crystal  symmetry  theory  energy above competing phases [meV/atom]
BaCuO2  Cmcm  r2SCAN+U  -25